compound  system  method  remark  work function of the uncoated surface [eV]
pristine (111) facet of Al  ordered monolayer of the thiol C12H26S (R-SH → RS* + ½ H2, R = dodecyl), grafting density 4.84 molecules/nm², 1 per simulation cell  r2SCAN+rVV10 on rev-vdW-DF2 geometries  not checked against measurements  4.21